Computed values

Within HSE, OsBr<sub>5</sub> in P-1, No. 2 is found to have a computed least direct gap of 1.35 eV.
CrO<sub>3</sub> in Pnma, No. 62 was studied in r²SCAN+rVV10, where its computed least direct gap equals 1.58 eV. Experiment gives CrO3 (Ama2) a band gap of 2.0 eV.